Within SOGGA, a (11-20) film of WTi2VC4 (about 8 Å thick, with Nb for the outermost Ti) is found to have a computed bandgap energy of 0.00 eV.

Within r²SCAN, a (11-20) slab of Ga3Al2P3Sb2 in R3m (4.0 Å film) is found to have an EA of 3.60 eV.

Within GGA-PBEsol, a (110)-oriented slab of Mg-Rh compound Mg2Rh (about 11 Å thick, with In for the outermost Mg) is found to have a ⟨dNN⟩ of 2.653 Å, a thickness between the outermost atoms of 9.272 Å and a distance from a substituent to the closest unsubstituted atom of the slab of 2.727 Å.

The (100) surface of Pt4CuSn in C2/m (6.6 Å film) was studied in HSE03+SOC (remark: doubtful: it includes the strain energy of another functional's geometry), where its E_surf equals 1.43 J m-2.

A (001) slab of Ba-Cu-Zn compound Ba2Cu4Zn5 in C2/m (6.2 Å film) was studied in GGA-PBEsol, where its E_surf equals 0.83 J m-2.

Within r²SCAN, a Pt_{Hf} center (4-fold site) in hafnium silicide Hf3Si2 in P4/mbm (1 in 24) is found to have an a of 6.944 Å, a c lattice constant of 3.676 Å, an average bond length at the dopant site (4 nearest neighbors) of 2.722 Å and a relative change in volume per atom of -1.186 %.

Within rVV10, Re substituting for Mn in Ge2MnSe4 in R-3m (1 in 4) (remark: doubtful: two programs disagree under rVV10) is found to have a spin polarization near EF of 3.90 % and a net μ_spin per cell of 9.008 Bohr magnetons.

The (100) surface of YTaO4 in I41md (10.4 Å film) was studied in rMS-RPBEl (remark: doubtful: it includes the strain energy of another functional's geometry), where its E_surf equals 0.59 J m-2.

Within BLYP, Al substituting for Si in a sheet of SiTe2 (1 in 8) is found to have a vacuum work function of 4.89 eV.

A Sb_{Te} center in potassium platinum telluride K2PtTe2 in C2/m (1 in 14) was studied in r²SCAN+D3(BJ)-ATM, where its computed widest DOS gap near the Fermi level EF equals 0.545 eV and its computed gap between the highest occupied and lowest unoccupied levels equals 0.545 eV.

Within GGA-PBEsol, Hg3STe2 in Imm2 is found to have a cell volume per atom of 31.2 Å3/atom.

Within SOGGA, a neutral Ti-on-Hf antisite in HfTi5N6 in P4/mmm (48-atom cell, from the pure elements) (remark: doubtful: it includes the strain energy of another functional's geometry) is found to have a defect formation energy of 0.08 eV.

A Mo_{V} center in V-Cr compound VCr3 in P4/mmm (1 in 8) was studied in PET-OMat-S (machine-learned potential), where its substitution energy equals 0.40 eV.

A (110) slab of Ru-Pt-Zn-Al compound RuPtZnAl in F-43m (17.0 Å film) was studied in HSE, where its vacuum work function equals 4.82 eV.

La5As4Sb in Immm was studied in r²SCAN+SOC, where its N(E) within ~0.4 eV of EF equals 0.111 states/eV per atom.

A (101) slab of Pt-In compound PtIn2 in I4/mcm (8.5 Å film) was studied in AM05 (remark: doubtful: it includes the strain energy of another functional's geometry), where its E_surf equals 0.97 J m-2.

Within MACE-MPA-0 (machine-learned potential), a (100) slab of zirconium lead oxide ZrPbO4 in I41md (10.4 Å film) is found to have an E_surf of 0.71 J m-2.

A neutral Cr-on-Pd antisite (site 4 of 5) in CrPd14Te in P4/mmm (32-atom cell) was studied in HSE, where its N(E) within ~0.4 eV of EF equals 0.659 states/eV per atom, its spin polarization near EF equals 23.56 %, its net μ_spin per cell equals 9.762 Bohr magnetons and its largest local spin magnetic moment μ_spin equals 3.626 Bohr magnetons.

A (100) slab of La-Pt-Pd-Al compound LaPtPdAl2 in P4/nmm (6.5 Å film) was studied in HSE, where its N(E) within ~0.2 eV of EF equals 0.455 states/eV per atom.

Within N12, a (100) slab of Sc-Hf-Cu compound ScHfCu in P4/nmm (7.8 Å film) is found to have a N(E) within ~0.2 eV of EF of 1.389 states/eV per atom.

the Pt-Ni-Al compound Pt3NiAl4 in P4/mmm was studied in GGA-PBEsol, where its single-crystal elastic constant C33 equals 205.6 GPa, its single-crystal elastic constant C44 equals 97.89 GPa and its Poisson's ratio (Voigt–Reuss–Hill average) equals 0.398.

A neutral Y_{Pt} center in La-Y-Pt compound La2YPt2 in P4/mbm (30-atom cell, from the pure elements) was studied in r²SCAN+SOC (remark: doubtful: it includes the strain energy of another functional's geometry), where its defect formation energy equals 3.93 eV.

Within HSE, a (111) slab of Ba-Sr-Pd compound Ba6Sr2Pd in Fm-3m (21.6 Å film) (remark: doubtful) is found to have a vacuum work function of 2.32 eV.

The (100) surface of LaCuAuGe2 in I-4m2 (4.3 Å film) was studied in GGA-PBEsol, where its E_surf equals 1.24 J m-2.

A (11-20)-oriented slab of Pd-Ag-Sn compound PdAgSn2 (about 10 Å thick, with Bi for the outermost Sn) was studied in BEEF-vdW, where its vacuum work function equals 4.48 eV.

Within GGA-PBEsol, a (101) film of Ra2TeH2 (about 8 Å thick (on the ordered crystal's own axes)) is found to have a computed bandgap energy of 1.83 eV.

An Al_{Si} center (6-fold site) in nickel silicide Ni3Si4 in R-3m (1 in 16) was studied in DFT-LDA, where its N(E) within ~0.4 eV of EF equals 0.321 states/eV per atom.

Within r²SCAN+rVV10, the hafnium niobium vanadium nitride Hf2NbVN4 in Cm is found to have a cell volume per atom of 10.8 Å3/atom.

A (100) slab of scandium cobalt silicide Sc2CoSi2 in P4/mbm (6.1 Å film) was studied in GGA-PBEsol, where its computed bandgap energy equals 0.00 eV.

Within MACE-MPA-0 (machine-learned potential), a P_{O} center in strontium calcium iridium oxide Sr3CaIrO6 in R-3c (1 in 24) is found to have a substitution energy of 4.89 eV.

A (11-20) slab of Co-Cu compound Co3Cu4 in R3m (3.7 Å film) was studied in GGA-PBEsol, where its N(E) within ~0.2 eV of EF equals 0.794 states/eV per atom and its largest local spin magnetic moment μ_spin equals 1.904 Bohr magnetons.

Within SevenNet-l3i5 (machine-learned potential), the Ba-Ir-Pd-Ga compound BaIr2PdGa4 in R-3m is found to have a bulk modulus of 84 GPa.